Calculated properties

ZnCd4SeS4 (Cm), +2.4% uniaxial deformation along [010] by HSE06@PBE → theoretical band gap 2.0 eV